{"formula": "SnSi4C5", "sg": "P3m1", "xc": "GFN1-xTB (tight binding)", "bulk modulus K [GPa]": 199}
{"formula": "ReWNb2Zr2", "sg": "C2/m, no. 12", "xc": "PBEsol", "bulk modulus K [GPa]": 195}
{"formula": "Al2PSb", "sg": "P-4m2, no. 115", "xc": "PBEsol", "bulk modulus K [GPa]": 68}
{"formula": "Ba2CaAs2", "sg": "Cmc21", "xc": "MACE-MPA-0 (machine-learned potential)", "bulk modulus K [GPa]": 29}